First-principles data

InGaZnO$_{4}$ quenched into the amorphous state at 270 K ps⁻¹, O atom (bonded to 2 In and 2 Zn; to 3 In and 1 Zn without the defect; 1.69 Å from the defect) at an O vacancy (charge +2; the missing O was bonded to 2 In and 2 Zn; nearest metals Zn at 1.6 Å, Zn at 1.9 Å, In at 2.5 Å, In at 2.6 Å and Ga at 3.0 Å)
functional: r²SCAN
remark: such values missed their lab check; a learned potential made the glass; includes a lasting rearrangement of the glass
nuclear quadrupole coupling constant C_Q of ¹⁷O: -2.91 MHz
asymmetry parameter of the nuclear quadrupole interaction: 0.66